Computed values

According to r²SCAN, CaCu2Ge (P63/mmc) has a colour CIELAB (L*) of 76, a colour CIELAB (a*) of 5, a colour CIELAB (b*) of 11 and a colour CIELAB (C*) of 12. According to r²SCAN, Y3Cu2Ga (P-3m1) has a colour CIELAB (L*) of 73, a colour CIELAB (a*) of 1, a colour CIELAB (b*) of 2 and a colour CIELAB (C*) of 2. According to r²SCAN, La2YMg9 (R-3m) has a colour CIELAB (L*) of 84, a colour CIELAB (a*) of 0.00, a colour CIELAB (b*) of 4 and a colour CIELAB (C*) of 4. At the r²SCAN level, LaMg7Zn5 (Imm2) shows a colour CIELAB (L*) of 90, a colour CIELAB (a*) of -1, a colour CIELAB (b*) of 3 and a colour CIELAB (C*) of 3. According to r²SCAN, La2Ir2Pt2P3 (I-4m2) has a colour CIELAB (L*) of 70, a colour CIELAB (a*) of 2, a colour CIELAB (b*) of -4 and a colour CIELAB (C*) of 4. According to r²SCAN, NdPdSn (Pnma) has a colour CIELAB (L*) of 71, a colour CIELAB (a*) of 1, a colour CIELAB (b*) of 3 and a colour CIELAB (C*) of 4. At the r²SCAN level, Y3Pd4Zn4 (Immm) shows a colour CIELAB (L*) of 83, a colour CIELAB (a*) of 0.00, a colour CIELAB (b*) of 11 and a colour CIELAB (C*) of 11. According to r²SCAN, CaIr2Al2 (P4/nmm) has a colour CIELAB (L*) of 80, a colour CIELAB (a*) of -2, a colour CIELAB (b*) of 1 and a colour CIELAB (C*) of 2.